DFT results

## ordered Ge0.25Si0.75 [P-4m2], substitutional Na on the Ge site, ordered alloy
HSE06 results
remark: this method missed its lab check on levels
zero-phonon line for electron capture in charge state +1: 0.71 eV
structural relaxation energy after a defect of charge +1 captures an electron: 0.17 eV
mean phonon energy of the q → q − 1 electron-capture transition with q = +1: 23 meV
lower limit of the Huang-Rhys parameter for electron capture at q = +1: 7.3
classical nonradiative multiphonon (NMP) barrier for electron capture in charge state +1: 0.43 eV
peak emission energy E_em for electron capture at charge +1 (if radiative): 0.54 eV

## rhombohedral BaTiO3, substitutional Au on the Ti site
r²SCAN with HSE06 band edges results
remark: a charge may not be stable
zero-phonon line for electron capture in charge state 0: 2.08 eV
structural relaxation energy after a defect of charge 0 captures an electron: 1.13 eV
mean phonon energy of the q → q − 1 electron-capture transition with q = 0: 70 meV
lower limit of the Huang-Rhys parameter for electron capture at q = 0: 16.3
classical nonradiative multiphonon (NMP) barrier for electron capture in charge state 0: 0.20 eV
emission bandwidth at 300 K for electron capture by a center of charge 0: 0.71 eV

## ordered Mg0.5Zn0.5Se [P-4m2], substitutional Fe on the Zn site, ordered alloy
r²SCAN+rVV10 with HSE06 band edges results
remark: this method missed its lab check on levels
zero-phonon line for electron capture in charge state +1: 1.89 eV
structural relaxation energy after a defect of charge +1 captures an electron: 0.28 eV
mean phonon energy of the q → q − 1 electron-capture transition with q = +1: 30 meV
lower limit of the Huang-Rhys parameter for electron capture at q = +1: 9.1
classical nonradiative multiphonon (NMP) barrier for electron capture in charge state +1: 2.36 eV
emission bandwidth at 300 K for electron capture by a center of charge +1: 0.30 eV

## ordered In0.25Al0.75P [P-43m], substitutional Ni on the In site, ordered alloy
HSE06 results
remark: this method missed its lab check on levels
zero-phonon line for electron capture in charge state 0: 1.81 eV
structural relaxation energy after a defect of charge 0 captures an electron: 0.23 eV
mean phonon energy of the q → q − 1 electron-capture transition with q = 0: 40 meV
lower limit of the Huang-Rhys parameter for electron capture at q = 0: 5.6
classical nonradiative multiphonon (NMP) barrier for electron capture in charge state 0: 2.78 eV
peak emission energy E_em for electron capture at charge 0 (if radiative): 1.58 eV

## c-BN, substitutional Pd on the B site
HSE06 results
zero-phonon energy for hole capture at a centre of charge -1: 3.25 eV
reorganisation energy λ for hole capture by a centre of charge -1: 0.48 eV
average phonon energy for hole capture in charge state -1: 122 meV
lower bound on the Huang–Rhys factor S for hole capture in charge state -1: 3.9
classical hole capture barrier from the configuration coordinate diagram (initial charge -1): 4.02 eV
emission peak energy for radiative hole capture in charge state -1: 2.77 eV

## Si2CN4 [Aea2], substitutional La on the Si site
r²SCAN with HSE06 band edges + a polaron self-interaction correction results
remark: the carriers may be the host's own; this method missed its lab check on levels
zero-phonon line for electron capture in charge state 0: 4.12 eV
structural relaxation energy after a defect of charge 0 captures an electron: 1.04 eV
mean phonon energy of the q → q − 1 electron-capture transition with q = 0: 84 meV
classical nonradiative multiphonon (NMP) barrier for electron capture in charge state 0: 2.30 eV
emission bandwidth at 300 K for electron capture by a center of charge 0: 0.72 eV

## 2H-MoTe2 [P63/mmc], vanadium (V, which isn't a vacancy) on Mo's site
DD-RSH-CAM results
remark: this method missed its lab check on levels
zero-phonon line for electron capture in charge state 0: 0.84 eV
structural relaxation energy after a defect of charge 0 captures an electron: 0.03 eV
peak emission energy E_em for electron capture at charge 0 (if radiative): 0.81 eV
emission bandwidth at 300 K for electron capture by a center of charge 0: 0.10 eV

## InAlP2 [P-4m2], Sb on Al's site
HSE06 results
zero-phonon energy for hole capture at a centre of charge 0: 1.27 eV
reorganisation energy λ for hole capture by a centre of charge 0: 0.28 eV
average phonon energy for hole capture in charge state 0: 32 meV
classical hole capture barrier from the configuration coordinate diagram (initial charge 0): 0.89 eV
emission peak energy for radiative hole capture in charge state 0: 1.00 eV
emission linewidth at 300 K for hole capture by the 0 charge state: 0.30 eV

## YAG (Y3Al5O12) [Ia-3d], substitutional Co on the Y site
r²SCAN with HSE06 band edges results
remark: this method missed its lab check on levels
zero-phonon line for electron capture in charge state 0: 4.03 eV
structural relaxation energy after a defect of charge 0 captures an electron: 0.91 eV
mean phonon energy of the q → q − 1 electron-capture transition with q = 0: 71 meV
lower limit of the Huang-Rhys parameter for electron capture at q = 0: 12.8
classical nonradiative multiphonon (NMP) barrier for electron capture in charge state 0: 2.69 eV
emission bandwidth at 300 K for electron capture by a center of charge 0: 0.64 eV

## rhombohedral perovskite LaAlO3, substitutional Zr on the La site
HSE06 results
remark: this method missed its lab check on levels
zero-phonon energy for hole capture at a centre of charge 0: 4.48 eV
reorganisation energy λ for hole capture by a centre of charge 0: 1.22 eV
average phonon energy for hole capture in charge state 0: 57 meV
lower bound on the Huang–Rhys factor S for hole capture in charge state 0: 21.2
classical hole capture barrier from the configuration coordinate diagram (initial charge 0): 2.18 eV
emission peak energy for radiative hole capture in charge state 0: 3.26 eV

## luzonite-type Ga0.75Al0.25As, substitutional Mo on the Ga site, ordered alloy
r²SCAN with HSE06 band edges results
zero-phonon energy for hole capture at a centre of charge 0: 0.92 eV
reorganisation energy λ for hole capture by a centre of charge 0: 0.06 eV
emission linewidth at 300 K for hole capture by the 0 charge state: 0.13 eV

## Ta3N5 [Cmcm], substitutional Sc on the Ta site, Wyckoff 4c, CN = 6 (N), d_avg = 2.08 Å
DD-RSH-CAM results
zero-phonon line for electron capture in charge state +3: 1.41 eV
structural relaxation energy after a defect of charge +3 captures an electron: 0.79 eV
mean phonon energy of the q → q − 1 electron-capture transition with q = +3: 124 meV
classical nonradiative multiphonon (NMP) barrier for electron capture in charge state +3: 0.12 eV

## rhombohedral Bi2Se3 [R-3m], interstitial Ni
HSE06 results
remark: a lower state may be missing; this method missed its lab check on levels
zero-phonon energy for hole capture at a centre of charge +1: 0.64 eV

## hafnon (HfSiO4), Ni at an interstitial site
HSE06 results
remark: a lower state may be missing; this method missed its lab check on levels
zero-phonon line for electron capture in charge state +2: 3.83 eV
structural relaxation energy after a defect of charge +2 captures an electron: 1.50 eV
mean phonon energy of the q → q − 1 electron-capture transition with q = +2: 64 meV
lower limit of the Huang-Rhys parameter for electron capture at q = +2: 23.3
classical nonradiative multiphonon (NMP) barrier for electron capture in charge state +2: 0.91 eV
peak emission energy E_em for electron capture at charge +2 (if radiative): 2.33 eV

## ordered Ga0.125Al0.875N [Cm], Pd at an interstitial site, ordered alloy
r²SCAN with HSE06 band edges results
remark: a lower state may be missing; not converged with the cell's size
zero-phonon line for electron capture in charge state +1: 3.22 eV
structural relaxation energy after a defect of charge +1 captures an electron: 0.64 eV
emission bandwidth at 300 K for electron capture by a center of charge +1: 0.55 eV

## B-Nb2O5 [C2/c], substitutional K on the Nb site
r²SCAN with HSE06 band edges results
zero-phonon line for electron capture in charge state -1: 2.14 eV
structural relaxation energy after a defect of charge -1 captures an electron: 1.11 eV
mean phonon energy of the q → q − 1 electron-capture transition with q = -1: 81 meV
lower limit of the Huang-Rhys parameter for electron capture at q = -1: 13.8
classical nonradiative multiphonon (NMP) barrier for electron capture in charge state -1: 0.24 eV
emission bandwidth at 300 K for electron capture by a center of charge -1: 0.74 eV

## ordered Ga0.875Al0.125As [F-43m], substitutional Sb on the Al site, ordered alloy
r²SCAN with HSE06 band edges results
zero-phonon line for electron capture in charge state +2: 0.75 eV
structural relaxation energy after a defect of charge +2 captures an electron: 0.20 eV
mean phonon energy of the q → q − 1 electron-capture transition with q = +2: 21 meV
lower limit of the Huang-Rhys parameter for electron capture at q = +2: 9.2
classical nonradiative multiphonon (NMP) barrier for electron capture in charge state +2: 0.39 eV
emission bandwidth at 300 K for electron capture by a center of charge +2: 0.24 eV

## ordered AlSb0.5As0.5 [P-4m2], substitutional K on the Al site, ordered alloy
HSE06 results
remark: a charge may not be stable
zero-phonon line for electron capture in charge state 0: 0.78 eV
structural relaxation energy after a defect of charge 0 captures an electron: 0.16 eV
mean phonon energy of the q → q − 1 electron-capture transition with q = 0: 27 meV
classical nonradiative multiphonon (NMP) barrier for electron capture in charge state 0: 0.62 eV
peak emission energy E_em for electron capture at charge 0 (if radiative): 0.63 eV
emission bandwidth at 300 K for electron capture by a center of charge 0: 0.22 eV

## MgAl2O4 spinel [Fd-3m], Pt at an interstitial site
HSE06 results
remark: a lower state may be missing; this method missed its lab check on levels
zero-phonon line for electron capture in charge state +1: 3.74 eV
structural relaxation energy after a defect of charge +1 captures an electron: 1.17 eV
mean phonon energy of the q → q − 1 electron-capture transition with q = +1: 79 meV
lower limit of the Huang-Rhys parameter for electron capture at q = +1: 14.7
classical nonradiative multiphonon (NMP) barrier for electron capture in charge state +1: 1.41 eV
peak emission energy E_em for electron capture at charge +1 (if radiative): 2.57 eV

## Ga3AlP4 [P-43m], Re on Ga's site, an ordered alloy
r²SCAN with HSE06 band edges results
zero-phonon line for electron capture in charge state +1: 1.65 eV
structural relaxation energy after a defect of charge +1 captures an electron: 0.10 eV
emission bandwidth at 300 K for electron capture by a center of charge +1: 0.17 eV

## α-TeO2, substitutional Au on the Te site
r²SCAN with HSE06 band edges results
zero-phonon energy for hole capture at a centre of charge -2: 2.31 eV
reorganisation energy λ for hole capture by a centre of charge -2: 0.78 eV
average phonon energy for hole capture in charge state -2: 50 meV
lower bound on the Huang–Rhys factor S for hole capture in charge state -2: 15.8
classical hole capture barrier from the configuration coordinate diagram (initial charge -2): 0.74 eV
emission linewidth at 300 K for hole capture by the -2 charge state: 0.54 eV

## Zn4SeS3 [P-43m], interstitial Mo, an ordered alloy
DD-RSH-CAM results
remark: a lower state may be missing; this method missed its lab check on levels
zero-phonon energy for hole capture at a centre of charge +1: 2.10 eV
reorganisation energy λ for hole capture by a centre of charge +1: 0.31 eV
average phonon energy for hole capture in charge state +1: 29 meV
lower bound on the Huang–Rhys factor S for hole capture in charge state +1: 10.9
classical hole capture barrier from the configuration coordinate diagram (initial charge +1): 2.55 eV
emission peak energy for radiative hole capture in charge state +1: 1.78 eV

## Aurivillius-phase SrBi2Ta2O9 [Cmc21], Cd on Ta's site
r²SCAN with HSE06 band edges results
zero-phonon line for electron capture in charge state 0: 2.52 eV
structural relaxation energy after a defect of charge 0 captures an electron: 1.48 eV
mean phonon energy of the q → q − 1 electron-capture transition with q = 0: 77 meV
classical nonradiative multiphonon (NMP) barrier for electron capture in charge state 0: 0.18 eV
emission bandwidth at 300 K for electron capture by a center of charge 0: 0.83 eV

## InAl3As4 [P-43m], Sn on Al's site, an ordered alloy
HSE06 results
remark: a lower state may be missing; a charge may not be stable; this method missed its lab check on levels
zero-phonon energy for hole capture at a centre of charge 0: 1.94 eV
reorganisation energy λ for hole capture by a centre of charge 0: 0.23 eV
average phonon energy for hole capture in charge state 0: 28 meV
lower bound on the Huang–Rhys factor S for hole capture in charge state 0: 8.1
classical hole capture barrier from the configuration coordinate diagram (initial charge 0): 3.20 eV
emission peak energy for radiative hole capture in charge state 0: 1.71 eV

## polar orthorhombic ZrO2, substitutional Au on the Zr site
DD-RSH-CAM results
zero-phonon line for electron capture in charge state -1: 3.25 eV
structural relaxation energy after a defect of charge -1 captures an electron: 1.45 eV
mean phonon energy of the q → q − 1 electron-capture transition with q = -1: 73 meV
lower limit of the Huang-Rhys parameter for electron capture at q = -1: 19.9
classical nonradiative multiphonon (NMP) barrier for electron capture in charge state -1: 0.56 eV
peak emission energy E_em for electron capture at charge -1 (if radiative): 1.80 eV

## ordered Ga0.25Al0.75P [P-43m], substitutional Cu on the Ga site, ordered alloy
r²SCAN with HSE06 band edges results
remark: this method missed its lab check on levels
zero-phonon energy for hole capture at a centre of charge -2: 1.31 eV
reorganisation energy λ for hole capture by a centre of charge -2: 0.17 eV
average phonon energy for hole capture in charge state -2: 36 meV
lower bound on the Huang–Rhys factor S for hole capture in charge state -2: 4.8
classical hole capture barrier from the configuration coordinate diagram (initial charge -2): 1.89 eV
emission linewidth at 300 K for hole capture by the -2 charge state: 0.24 eV

## MgZnO2 [Pmc21], Ag on Mg's site, an ordered alloy
DD-RSH-CAM results
remark: a charge may not be stable; this method missed its lab check on levels
zero-phonon line for electron capture in charge state 0: 2.88 eV
structural relaxation energy after a defect of charge 0 captures an electron: 1.24 eV
mean phonon energy of the q → q − 1 electron-capture transition with q = 0: 62 meV
lower limit of the Huang-Rhys parameter for electron capture at q = 0: 20.1
classical nonradiative multiphonon (NMP) barrier for electron capture in charge state 0: 0.54 eV
peak emission energy E_em for electron capture at charge 0 (if radiative): 1.64 eV

## BiSbTe3 [P2/m], substitutional Pt on the Bi site, ordered alloy
r²SCAN+rVV10 with HSE06 band edges results
remark: an unsure finite-size correction; a charge may not be stable; this method missed its lab check on levels
zero-phonon energy for hole capture at a centre of charge 0: 0.36 eV

## zircon (ZrSiO4), substitutional C on the Zr site
HSE06 results
zero-phonon energy for hole capture at a centre of charge -1: 4.01 eV
reorganisation energy λ for hole capture by a centre of charge -1: 2.56 eV
average phonon energy for hole capture in charge state -1: 99 meV
lower bound on the Huang–Rhys factor S for hole capture in charge state -1: 26.0
classical hole capture barrier from the configuration coordinate diagram (initial charge -1): 0.20 eV
emission peak energy for radiative hole capture in charge state -1: 1.45 eV

## YAl3N4 [Cm], substitutional Nb on the Y site, ordered alloy
HSE06 results
zero-phonon energy for hole capture at a centre of charge +1: 2.61 eV
reorganisation energy λ for hole capture by a centre of charge +1: 0.72 eV
average phonon energy for hole capture in charge state +1: 88 meV
lower bound on the Huang–Rhys factor S for hole capture in charge state +1: 8.1
classical hole capture barrier from the configuration coordinate diagram (initial charge +1): 1.24 eV
emission peak energy for radiative hole capture in charge state +1: 1.89 eV

## C-type Sc2O3, Pt at an interstitial site
r²SCAN with HSE06 band edges results
remark: a lower state may be missing
zero-phonon line for electron capture in charge state +2: 2.91 eV

## rock-salt PbSe [Fm-3m], interstitial Mo
r²SCAN+rVV10 with HSE06 band edges results
remark: a lower state may be missing; a charge may not be stable; this method missed its lab check on levels
zero-phonon line for electron capture in charge state +4: 0.37 eV
structural relaxation energy after a defect of charge +4 captures an electron: 0.23 eV
mean phonon energy of the q → q − 1 electron-capture transition with q = +4: 15 meV
lower limit of the Huang-Rhys parameter for electron capture at q = +4: 16.0
classical nonradiative multiphonon (NMP) barrier for electron capture in charge state +4: 0.02 eV